Calculated properties

Q: What does PBE give for the (100) facet of tantalum vanadium oxide TaVO5 (Pmn21, orthorhombic) (9.4 Å thick)?
A: The electron affinity is 4.93 eV.

Task: estimate the r2SCAN result for the (001) facet of C49 hafnium disilicide (5.5 Å thick).
Answer: D(E) averaged from about 0.2 eV below to about 0.2 eV above EF 0.414 states/eV per atom

Q: What does r2SCAN+D3(BJ)-ATM give for Zr3CN (R3c)?
A: The D(E) averaged from about 0.4 eV below to about 0.4 eV above EF is 0.584 states/eV per atom.

Q: What does PBEsol give for a neutral Hf-site vacancy (V_Hf) in ordered Hf0.5Zr0.5Se2 (I-4m2, tetragonal) (30-atom supercell)?
A: The mean radial shift ⟨Δr⟩ of the defect's first neighbours (negative if inward) is 0.006 Å and the maximum host-atom displacement Δr_max is 0.189 Å.

Q: What does PBE+rVV10L give for the (100) surface of orthorhombic TiNiSi (Pnma) (12.3 Å film)?
A: The vacuum work function is 4.77 eV.

Task: estimate the PBEsol result for the (11-20) facet of hafnium molybdenum nitride HfMoN2 (P-6m2, hexagonal) (7.2 Å thick).
Answer: mean NN distance 2.058 Å, separation of the film's two opposite outermost atomic planes 6.098 Å and shortest interatomic distance 1.994 Å

Q: What does PBEsol give for a neutral Te vacancy in a sheet of InTe (36-atom cell, Te-rich)?
A: The formation energy is 1.98 eV.

Task: estimate the LDA result for the (110) surface of SnSiO4 (C2221) (5.1 Å film) (remark: doubtful: it includes the strain energy of another functional's geometry).
Answer: surface energy γ 0.45 J m⁻²